First-principles data

When leningradite PbCu3V2O8Cl2 is calculated with r2SCAN meta-GGA, the rms vibrational amplitude of Cl in the a direction at 298 K is 0.129 Å, the RMS atomic displacement (Cl, b axis, 298 K) is 0.121 Å and the r.m.s. amplitude of thermal vibration of Cl along the c-axis at T = 298 K is 0.127 Å. We ran r2SCAN meta-GGA on Sr3Ga3N5 in #2 and found that its rms vibrational amplitude of N in the a direction at 298 K is 0.083 Å, its RMS atomic displacement (N, b axis, 298 K) is 0.089 Å and its r.m.s. amplitude of thermal vibration of N along the c-axis at T = 298 K is 0.085 Å.